Task: estimate the HSE result for a Pd atom occupying an Au lattice site in tetragonal BaAuSn3 (I4mm) (1/5 substitution) (remark: doubtful).
Answer: substitution energy -1.0 eV

Task: estimate the DFT-LDA result for a Mg atom occupying a Co lattice site in hexagonal Co3Si (P6_3/mmc) (1/18 substitution) (remark: doubtful: it includes the strain energy of another functional's geometry).
Answer: substitution energy 1.1 eV

Q: What does LAK give for P substituting for Se (site 2 of 2) in ScInSe2 (R3m) (1 in 14) (remark: doubtful: it includes the strain energy of another functional's geometry)?
A: The substitution energy is 1.5 eV.

Q: What does SevenNet-l3i5 (machine-learned potential) give for an Au atom occupying a Cu lattice site in tetragonal SrCuGe (P4/nmm) (1/8 substitution)?
A: The substitution energy is -0.6 eV.

Q: What does PET-MAD-S 1.6 (machine-learned potential) give for a Te atom occupying a Se lattice site (next to 1 Ca and 5 La) in tetragonal CaLa4Se5 (I4/m) (1/15 substitution)?
A: The substitution energy is 1.0 eV.

Task: estimate the PET-OMat-S (machine-learned potential) result for an In atom occupying a Sn lattice site (site 4 of 6) in trigonal Pd6NiAu2Sn6 (P3m1) (1/18 substitution).
Answer: substitution energy -0.1 eV

Task: estimate the DFT-LDA result for In substituting for Ti (site 1 of 2) in HfTi2SiC4 (P3m1) (1 in 8) (remark: doubtful: it includes the strain energy of another functional's geometry).
Answer: substitution energy 3.7 eV

Q: What does HSE give for an Ag atom occupying a W lattice site (15-fold site) in monoclinic pentatungsten trisilicide (W5Si3) (C2/c) (1/20 substitution)?
A: The substitution energy is 1.9 eV.

Task: estimate the MACE-MPA-0 (machine-learned potential) result for a Sc atom occupying a Zn lattice site in gahnite (zinc aluminate) (1/8 substitution).
Answer: substitution energy -3.9 eV

Q: What does r²SCAN give for a S atom occupying a Br lattice site in tetragonal Zn2PBr (P-4m2) (1/8 substitution)?
A: The substitution energy is 0.8 eV.

Q: What does r²SCAN give for Ag substituting for Mg in Li2CaMgCl6 (R3) (1 in 4)?
A: The substitution energy is 5.4 eV.

Task: estimate the r2SCAN+rVV10 result for a Sc atom occupying a Hf lattice site (site 2 of 2) in tetragonal Hf3TaRu4 (P4/mmm) (1/12 substitution) (remark: doubtful: it includes the strain energy of another functional's geometry).
Answer: substitution energy -0.3 eV

Q: What does PET-OMat-S (machine-learned potential) give for a Ga atom occupying a Zn lattice site (9-fold site) in monoclinic Y3Zn4Al7 (C2/m) (1/12 substitution)?
A: The substitution energy is -0.1 eV.

Task: estimate the r²SCAN result for a Hg atom occupying an Au lattice site in orthorhombic K2AuP (Cmcm) (1/8 substitution) (remark: doubtful).
Answer: substitution energy 1.5 eV

Task: estimate the PET-OMat-S (machine-learned potential) result for a Re atom occupying a Te lattice site (site 1 of 3) in alpha-arsenic tritelluride (1/18 substitution) (remark: doubtful: it includes the strain energy of another functional's geometry).
Answer: substitution energy 2.6 eV

Task: estimate the HSE result for a Nb atom occupying a Ti lattice site in L12 TiIr3 (1/8 substitution).
Answer: substitution energy 0.1 eV